Simulation summary

With DFT-r2SCAN, we obtain for Sr$_8$PdAu$_2$ (#12) an incompressibility of 22 GPa.

Calculations on NbIrZn (#189) with DFT-r2SCAN yield a mean imaginary dielectric constant ε₂ due to interband transitions at wavelengths of 800 to 2500 nm of 28.

Calculations on C$_9$H$_{10}$ClF$_2$NPd (#2) with DFT-HSE06 yield a calculated smallest direct gap of 4.22 eV and a calculated band gap including spin-orbit coupling of 4.18 eV.

Calculations on BaTa2Se6 (P-31m) with r2SCAN+rVV10 yield an incompressibility of 39 GPa.